* F4 N2 Ta1 (P-1), uniaxial [001] strain of +3%, laterally clamped: MVS DOS within ~0.2 eV of E_F 0.689 states/eV per atom